At the DFT (LDA) level, Cu$_{2}$YGaS$_{4}$ in I$\bar{4}$, tetragonal shows a calculated VBM–CBM gap of 1.3 eV.
At the DFT-PBE level, Na2TaNbO6 in Fm-3m (remark: doubtful) shows an orientationally averaged effective hole mass (harmonic average) of 1.641 m_0.